* MgRh2Si (Fm-3m), (110) surface, 6.3 Å film: DFT-LDA work function 4.53 eV
* BaSrPdAg(110) surface (F-43m), 10.8 Å thick film: hybrid DFT (HSE06) work function 2.15 eV
* ZrRuRhGa(110) surface (F-43m), 4.4 Å thick film: DFT (PBEsol) work function 4.22 eV
* LaAu3Al3, (100) film, about 9 Å thick (on the ordered crystal's own axes), with Tl for the outermost Al: DFT (PBEsol) work function 4.06 eV
* Au3Ag7(001) surface (C2/m), 14.3 Å thick film: v2-sregTM work function 4.47 eV
* SrCa5Zn6(100) surface (Cmmm), 7.8 Å thick film: BEEF-vdW work function 3.25 eV
* Ti4Pt5Zn(101) surface (P4/mmm), 11.1 Å thick film: DFT (r2SCAN) work function 4.18 eV
* ScZrRuIn(110) surface (P4mm), 4.5 Å thick film: DFT (r2SCAN) (remark: doubtful) work function 3.93 eV
* Ti2NbSi6 (C222), (001) surface, 19.7 Å film: BEEF-vdW work function 4.05 eV
* PtCu2Al(010) surface (C2/m), 5.5 Å thick film: DFT (r2SCAN) work function 4.50 eV
* RuFeRhGa (F-43m), (110) surface, 6.3 Å film: DFT (PBEsol) work function 4.85 eV
* Pt2Ni (I4/mmm), (001) surface, 5.5 Å film: hybrid DFT (HSE06) (remark: doubtful: the cells may be in different spin or electronic states, so their differences needn't come from the stated change) work function 5.53 eV
* Ti2Ru3Ni2Al3(110) surface (C2/m), 8.0 Å thick film: DFT (r2SCAN) work function 4.46 eV
* Pd3In(0001) surface (P6_3/mmc), 9.1 Å thick film: r²SCAN+SOC work function 4.81 eV
* Zr2Ni3CuGa2(11-20) surface (P3m1), 10.2 Å thick film: hybrid DFT (HSE06) work function 4.27 eV
* Ni5Ga2Si(100) surface (I4/mmm), 7.3 Å thick film: r²SCAN+rVV10 work function 4.88 eV